Calculated properties

Sr5(PO4)3(OH) (P63) | r2SCAN | mean Bader basin volume (Sr): 16.7 Å³ | mean Bader basin volume (H): 3.8 Å³ | mean Bader basin volume (P): 2.8 Å³ | mean Bader basin volume (O): 15.9 Å³
V6FeIr (Pm-3) | r2SCAN | elastic constant (C11): 428 GPa | elastic constant (C12): 115 GPa | elastic constant (C44): 91.9 GPa